Computed values

At the LAK on r2SCAN geometries level, InGaZnO4 (R3m) with P on 11.1% of the Zn sites (1.4×10²¹ cm⁻³) (crystal with Ga and Zn in separate layers, periodic array of neutral dopants, at the undoped r2SCAN lattice, site symmetry m, no spin-orbit coupling) (remark: not checked against measurements; the host is distorted throughout the cell; another form is close in energy, and other methods may prefer it; the valence band edge is ill-defined) shows a calculated mean energy of the P p level in the gap (above the valence band edge) of 1.24 eV, a calculated bottom of the P p level in the gap (above the valence band edge) of 1.11 eV, a calculated top of the P p level in the gap (above the valence band edge) of 1.30 eV, a filling of the P p level in the gap of 100 % and a share on P of the P p level in the gap of 30 %.